Be1 Cd1 Se2 (I-42d, #122) by r2SCAN → bulk modulus 64 GPa
Sr1 Zn11 (I4_1/amd, #141) by r2SCAN → density 7.00 g/cm³, energy above competing phases 16 meV/atom, cohesive energy 1.70 eV/atom, states at Fermi level 0.16 per eV per atom
Ge1 S4 Sc6 (C2/m, #12) by r2SCAN → density 3.66 g/cm³, energy above competing phases 48 meV/atom, cohesive energy 5.34 eV/atom, states at Fermi level 0.49 per eV per atom
Ni1 P1 W1 (11-21) surface (P-62m, #189) by the study of adsorption in HSE06 (starting from r2SCAN's structures) → adsorption energy of O by HSE06 -1.286 eV